LiCsSO4 (P63, hexagonal) by HSE06 => calculated band-gap energy 7.28 eV
ScCa3NaS5 (Cm, monoclinic) by HSE06 => calculated band-gap energy 3.00 eV
orthorhombic BaF2 (Pnma, orthorhombic) by DD-r²SCANH with spin-orbit coupling => offset of the lowest direct gap above the band gap computed with DD-r²SCANH 0.00 eV
RbMgMnSb2 (I-4m2) by r2SCAN => E_form -0.49 eV per atom